Calculated properties

With r2SCAN+rVV10, we obtain for rhombohedral NH$_{4}$NaS in R-3m a Bader partial charge averaged over Na sites of 0.85 e, a Bader partial charge averaged over N sites of -1.25 e, a Bader partial charge averaged over H sites of 0.46 e and a Bader partial charge averaged over S sites of -1.44 e. With r²SCAN, we obtain for orthorhombic CaAu$_{10}$Bi in Pmmm a reflectance at 450 nm of 47 %, a reflectance at 550 nm of 56 %, a reflectance at 633 nm of 67 % and a reflectance at 650 nm of 67 %. With r2SCAN+rVV10, we obtain for monoclinic La$_{4}$Bi$_{3}$N$_{2}$ in C2/m an imaginary part of the dielectric constant due to interband transitions at 3 eV of 9.6 and an imaginary part of the dielectric constant due to interband transitions at 5 eV of 8.8. Calculations on PdPt4Se8 in R-3m with r²SCAN yield a palladium 4d density of states at the Fermi energy per eV per palladium atom of 0.48, a platinum 5d density of states at the Fermi energy per eV per platinum atom of 0.11 and a selenium 4p density of states at the Fermi energy per eV per selenium atom of 0.12. Calculations on monoclinic InNpI$_{4}$ in C2/c with r2SCAN+rVV10 yield a depth of the opposite-spin VBM below the overall VBM of 0.22 eV and an opposite-spin conduction band edge above the CBM of 0.65 eV. With r²SCAN, we obtain for Eu6PoO12 in R-3 a DOS effective mass m$_{d}$* of the conduction band of 3.5 m₀, an effective density of states in the conduction band at 300 K of 1.6e+20 cm⁻³, an E(next same-spin CB) − E(lowest CB) of 0.08 eV, an energy distance to the bottom of the conduction band of opposite spin of 0.67 eV, an effective mass of holes of 5.1 m₀ and a DOS effective mass m*$_{DOS}$ (holes) of 5.2 m₀. With r²SCAN, we obtain for tetragonal Ni$_{5}$SnS in P4/mmm an ε′(633 nm) of -5.7 and an imaginary part of the dielectric function at 633 nm of 19. Calculations on monoclinic C$_{14}$H$_{11}$O$_{4}$Rb in C2/c with r2SCAN+rVV10 yield an average atomic basin volume of rubidium from Bader analysis of 26.2 Å³, an average atomic basin volume of hydrogen from Bader analysis of 5.8 Å³, an average atomic basin volume of carbon from Bader analysis of 10.4 Å³ and an average atomic basin volume of oxygen from Bader analysis of 17.3 Å³. With r2SCAN+U+rVV10, we obtain for CsRbNiI4 in P21/m a principal EFG component V$_{zz}$ at the Cs site of 3.05 ×10²¹ V/m², an EFG asymmetry parameter η at the Cs site of 0.31, a Cs NQCC (absolute value) of 0.253 MHz, a highest zero-field quadrupole resonance frequency of the Cs nuclei of 0.054 MHz, a principal EFG component V$_{zz}$ at the Rb site of -1.92 ×10²¹ V/m² and an EFG asymmetry parameter η at the Rb site of 0.93. With r²SCAN, we obtain for rhombohedral La$_{4}$PdAgAu$_{2}$ in R-3m a lanthanum 5d density of states at the Fermi energy per eV per lanthanum atom of 1.11, a lanthanum 4f density of states at the Fermi energy per eV per lanthanum atom of 0.14, a palladium 4d density of states at the Fermi energy per eV per palladium atom of 0.20, a silver 4d density of states at the Fermi energy per eV per silver atom of 0.077 and a gold 5d density of states at the Fermi energy per eV per gold atom of 0.10. With r²SCAN, we obtain for rhombohedral Ti$_{3}$IrSe$_{6}$ in R-3 an unscreened intraband plasma energy of 2.42 eV, a minimum Drude plasma frequency over polarization directions of 2.10 eV, an energy of the lowest plasmon mode of 20.55 eV, an α$_{s}$ (opaque sample) of 55 %, a T$_{vis}$ of a 10 nm film of 41 % and a width of the energy range where the principal components of Re ε differ in sign of 0.00 eV. With r²SCAN, we obtain for tetragonal PtCu$_{4}$Au$_{5}$ in P4/mmm a perceptual lightness L* of 84, a CIELAB a* (+ red, − green) of 0.00, a colour coordinate b* of 10 and a chroma in the CIE L*a*b* colour space of 10. Calculations on orthorhombic La$_{2}$ZnGa$_{3}$ in Fmmm with r²SCAN yield a nearest-neighbour Zn–Ga distance of 2.49 angstrom and a nearest-neighbour La–Ga distance of 3.33 angstrom. With HSE06, we obtain for CeSi3N5 in P212121 a calculated smallest direct gap of 4.28 eV. With r²SCAN, we obtain for TaNi5Pt6 in Cmmm an average atomic basin volume of tantalum from Bader analysis of 11.3 Å³, an average atomic basin volume of nickel from Bader analysis of 10.3 Å³ and an average atomic basin volume of platinum from Bader analysis of 16.7 Å³. Calculations on monoclinic CsKTiS$_{3}$ in C2/c with r2SCAN+rVV10 yield a ΔH$_{f}$ of -1.60 eV per atom.